According to r²SCAN, BaLiP (P-6m2) has an ion-clamped dielectric constant of 7.71.
According to r²SCAN, SrTiN2 (P4/nmm) has an ion-clamped dielectric constant of 7.24, a frequency of the lowest Γ-point optical mode of 113 cm-1, a frequency of the highest optical mode at the Γ point (LO–TO splitting included) of 848 cm-1 and a mean infrared-active phonon frequency of 190 cm-1.
At the HSE06 level, cubic SrF2 (Fm-3m) shows an ion-clamped dielectric constant of 2.09, a frequency of the lowest-lying optical mode of 206 cm-1 and a maximum phonon frequency ω_max of 382 cm-1. In the lab, SrF2 (Fm-3m) shows an electronic permittivity of 2.07 (fluorite).
According to r²SCAN, PdRbPS4 (I4/mcm) has an ion-clamped dielectric constant of 4.20.